[RPBE on rescaled r2SCAN geometries] WC (P-6m2), Cl trapped at a vacancy of W (remark: not checked against measurements; the small cell strains the interstitial, raising its energy): log10 of the vacancies per host atom needed to trap half of the Cl (100 °C) = -84.6, log10 of the vacancies per host atom needed to trap half of the Cl (400 °C) = -47.1, log10 of the vacancies per host atom needed to trap half of the Cl (800 °C) = -29.6